## a-InGaZnO4 cooled at a rate of 3 × 10¹² K/s, O atom (bonded to 2 In and 1 Ga; to 2 In and 2 Ga without the defect; 2.62 Å from the defect) at an O vacancy (charge 0; the missing O was bonded to 3 Ga; nearest metals Ga at 1.7 Å, Ga at 1.9 Å, Ga at 2.4 Å, Ga at 2.8 Å and Zn at 3.3 Å)
LAK on r2SCAN geometries results
remark: such values missed their lab check; a learned potential made the glass
¹⁷O quadrupole coupling constant (C_Q): 3.38 MHz